Task: estimate the HSE06 result for In2PdNi (space group P4/mmm, #123) (remark: without LO-TO splitting).
Answer: top optical phonon 188 cm⁻¹

Q: What does r2SCAN give for V2Pd8NiRu (space group C2/m, #12) (uniaxial strain ∥ [010]: +1.6%) (remark: without LO-TO splitting)?
A: The top optical phonon is 240 cm⁻¹.

Task: estimate the HSE06 result for CsAuHgTe2 (space group Cmme, #67) (remark: without LO-TO splitting).
Answer: top optical phonon 193 cm⁻¹

Q: What does PBEsol give for CoSn2 (space group I4/mcm, #140) (+3% uniaxial deformation along [110], cell otherwise fixed) (remark: without LO-TO splitting)?
A: The top optical phonon is 218 cm⁻¹.

Q: What does GAM give for Zr2Ir (space group I4/mcm, #140) (remark: without LO-TO splitting)?
A: The top optical phonon is 192 cm⁻¹.

Task: estimate the HSE06 result for Ag7Sn (space group Fm-3m) (+1.5% biaxial strain in the (111) plane, other dimensions held) (remark: without LO-TO splitting).
Answer: top optical phonon 149 cm⁻¹

Task: estimate the PBEsol result for Zn3Ga2Se6 (space group R3, #146) (+2% uniaxial deformation along [0001], cell otherwise fixed) (remark: without LO-TO splitting).
Answer: top optical phonon 245 cm⁻¹

Task: estimate the PET-OMat-S (machine-learned potential) result for GaTaO4 (space group Cmmm, #65) (remark: without LO-TO splitting).
Answer: top optical phonon 794 cm⁻¹

Task: estimate the PBEsol result for Cu3SbTe4 (space group I-42m) (remark: without LO-TO splitting).
Answer: top optical phonon 187 cm⁻¹

Q: What does HSE06 give for ZnSiN2 (space group I-42d) (remark: without LO-TO splitting)?
A: The top optical phonon is 903 cm⁻¹.

Task: estimate the PET-MAD-S 1.6 (machine-learned potential) result for ordered In0.25Ga0.75As0.25Sb0.75 (space group Cm, #8) (remark: without LO-TO splitting).
Answer: top optical phonon 173 cm⁻¹

Task: estimate the r2SCAN result for ordered Mg1.5Zn0.5SiO4 (space group Cm, #8) (+3% uniaxial deformation along [001], cell otherwise fixed) (remark: without LO-TO splitting).
Answer: top optical phonon 837 cm⁻¹

Q: What does MACE-MPA-0 (machine-learned potential) give for ordered Al0.4In0.4Ga0.2N (space group R-3m, #166) (remark: without LO-TO splitting)?
A: The top optical phonon is 647 cm⁻¹.

Task: estimate the HSE06 result for MoSi2-type Ti2Zn (space group I4/mmm, #139) (remark: without LO-TO splitting).
Answer: top optical phonon 304 cm⁻¹

Q: What does PBEsol give for Ti3CN2 (space group P-3m1) (remark: without LO-TO splitting)?
A: The top optical phonon is 665 cm⁻¹.

Q: What does PBEsol give for ScPdCuSn (space group F-43m, #216) (remark: without LO-TO splitting)?
A: The top optical phonon is 220 cm⁻¹.